First-principles data

Task: estimate the rev-vdW-DF2 result for the band of the antisymmetric Si-O stretch of O bonded to two Si (one mode per cell) at the reacting site after the step O-SiH3* + H2O → O-SiH2(OH)* + H2 (earlier: SiH3(NiPr2) binds at O-H and loses NiPr2 as HNiPr2) on (101) surface of α-cristobalite SiO$_{2}$ with 4.9 Q³ silanols/nm² (lateral cell size 1.6 nm²) (remark: not checked against measurements; the product may have lower forms).
Answer: surface-normal component of the infrared intensity per cell 270 km/mol

Q: What does PBEsol give for the band of the bend of SiH bonded to two Cl and Ge (the lower in wavenumber of 2 such; one mode per cell) at the reacting site after the step SiH2Cl2(g) → SiHCl2* + H* (at two bonded surface atoms (bare Ge and bare Ge)) on otherwise H-saturated Si(110) surface (lateral cell size 1.3 nm²) (remark: not checked against measurements; the product may have lower forms; rough, from few k-points)?
A: The absolute IR intensity A per cell (E ∥ surface, both directions summed) is 96 km/mol.

Q: What does r2SCAN+rVV10 give for the band of the bend of NH bonded to two Si (the higher in wavenumber of 2 such; one mode per cell) at the reacting site before the step N-H* + Hf(NMe2)4 → N-Hf(NMe2)3* + HNMe2 on β-Si3N4(0001) with 6.0 NH2 and 6.0 NH per nm² (1.5 nm² cell) (remark: not checked against measurements)?
A: The surface-normal component of the infrared intensity per cell is 14 km/mol.